WV4Ti in F-43m, (001) in-plane biaxial strain of -1% / PBEsol / volume per atom: 13.9 Å³ per atom
IrLaP in I4_1md / vdW-DF-cx / volume per atom: 20.4 Å³ per atom
AlIn2ScO6 in C2/m / MACE-MPA-0 (machine-learned potential) / volume per atom: 11.4 Å³ per atom
Cu2SiSe3 in Imm2 / LDA / volume per atom: 20.0 Å³ per atom
Rh4Ti2SiGe in Cmmm, (001) in-plane biaxial strain of +0.75% / HSE06 / volume per atom: 13.8 Å³ per atom
TiTa2Si2C5 in P3m1 / rVV10 / volume per atom: 12.7 Å³ per atom
AcCsF4 in P4/mmm, +1% [001] uniaxial strain / r2SCAN / volume per atom: 21.2 Å³ per atom
Cu3KSSe in P3m1 / PBEsol / volume per atom: 23.6 Å³ per atom